Task: estimate the r2SCAN result for Sc3RuGa3Ge2 (P31m, No. 157).
Answer: lattice constant a 6.658 Å and lattice constant c 4.068 Å

Task: estimate the HSE06 result for a (010)-oriented Pd2PtGe2 surface (Cmc21, No. 36) (13.6 Å film) (remark: doubtful: it includes the strain energy of another functional's geometry).
Answer: surface energy 1.03 J/m²

Q: What does HSE06 give for a (100)-oriented LaNi9In2 surface (P4/mbm, No. 127) (4.1 Å film)?
A: The density of states within about 0.2 eV of the Fermi level is 0.337 states/eV per atom, the spin polarisation near the Fermi level is 22.55 % and the largest spin moment on one atom is 0.934 μB.

Q: What does PBEsol give for Ru3Pt5Al8 (Pm-3m) (remark: doubtful)?
A: The density of states within about 0.4 eV of the Fermi level is 0.433 states/eV per atom.

Task: estimate the r2SCAN result for the neutral point defect V_Si in Sc3Si2 (P4/mbm, No. 127) (30-atom cell).
Answer: largest shift of a host atom 0.092 Å

Q: What does r2SCAN+SOC give for Mo3PdSe8 (R-3)?
A: The net moment is 0.34 μB per atom.

Task: estimate the r2SCAN+rVV10 result for the point defect Se_Al in delafossite CuAlO2 (R-3m, No. 166) (1 in 7).
Answer: computed widest gap near the Fermi level 1.065 eV and computed gap between filled and empty levels 1.065 eV

Task: estimate the HSE06 result for a slab model of the (110) surface of ZrTiCoPd (about 8 Å thick (on the ordered crystal's own axes), with Fe for the outermost Co).
Answer: work function 3.89 eV